Computed values

HSE06 gives a tin substitutional on aluminum (site 1 of 3) in Rh6NiAl5 (Cmmm, #65) (1 of 15 replaced) (remark: doubtful: the cells may be in different spin or electronic states, so their differences needn't come from the stated change) a density of states within about 0.4 eV of the Fermi energy of 0.158 states/eV per atom, a spin polarisation near the Fermi level of -16.33 % and a total magnetic moment per cell of 5.465 Bohr magnetons. WC predicts that a platinum substitutional on iridium in MgIrP (P2_1/c, #14) (25% Pt-doped) has a density of states within about 0.4 eV of the Fermi energy of 0.255 states/eV per atom. r2SCAN predicts that Ni substituting for Cr in CrPt5 (Amm2) (1 in 6) has a density of states within about 0.4 eV of the Fermi energy of 1.244 states/eV per atom, a spin polarisation near the Fermi level of -11.22 %, a total magnetic moment per cell of 0.712 Bohr magnetons and a maximum atom-resolved spin moment of 3.240 Bohr magnetons. PBEsol predicts that a neutral yttrium-site vacancy in La3Y3ScSe8 (R-3m, #166) (calculated in a cell of 30 atoms) has a density of states within about 0.4 eV of the Fermi energy of 0.417 states/eV per atom. TM gives Pt2PdAu9 (P4/mmm, #123) a density of states within about 0.4 eV of the Fermi energy of 0.433 states/eV per atom. HISS gives BaW4O12 (Im-3m) a density of states within about 0.4 eV of the Fermi energy of 0.142 states/eV per atom. PBEsol gives N substituting for B in GdRu3B2 (P6/mmm) (1 in 12) a density of states within about 0.4 eV of the Fermi energy of 0.641 states/eV per atom, a spin polarisation near the Fermi level of 7.10 %, a total magnetic moment per cell of 40.58 Bohr magnetons and a maximum atom-resolved spin moment of 6.998 Bohr magnetons. HSE06 predicts that Ni6AgS8 (R-3, #148) has a density of states within about 0.4 eV of the Fermi energy of 0.407 states/eV per atom. r²SCAN-L gives ordered HgSn2Te0.5S0.5Se2 (Cmmm, #65) a density of states within about 0.4 eV of the Fermi energy of 0.331 states/eV per atom. MS1 gives SrAuZn2Sn (I4mm, #107) a density of states within about 0.4 eV of the Fermi energy of 0.360 states/eV per atom. PBEsol gives Co4InSe8 (I-4m2, #119) a density of states within about 0.4 eV of the Fermi energy of 0.618 states/eV per atom. OFR2 predicts that a copper substitutional on cobalt in FeCo2F6 (P-31m, #162) (1 of 6 replaced) (remark: doubtful: the cells may differ in a second way, such as a distortion that only some of them made, so their differences needn't come from the stated change) has a density of states within about 0.4 eV of the Fermi energy of 0.402 states/eV per atom and a spin polarisation near the Fermi level of 32.66 %. r2SCAN gives AuCu4Ag2In2 (C2/m, #12) a density of states within about 0.4 eV of the Fermi energy of 0.258 states/eV per atom. PBEsol predicts that Nb2AlC MAX phase has a density of states within about 0.4 eV of the Fermi energy of 0.368 states/eV per atom. r2SCAN gives neutral interstitial tellurium in Y6Sb2As3Te (P-1, #2) (calculated in a cell of 36 atoms) a density of states within about 0.4 eV of the Fermi energy of 0.221 states/eV per atom. r2SCAN gives Al substituting for Mg in MgV2O4 (Imma) (1 in 4) a density of states within about 0.4 eV of the Fermi energy of 0.273 states/eV per atom, a spin polarisation near the Fermi level of 99.99 %, a total magnetic moment per cell of 17 Bohr magnetons and a maximum atom-resolved spin moment of 1.867 Bohr magnetons.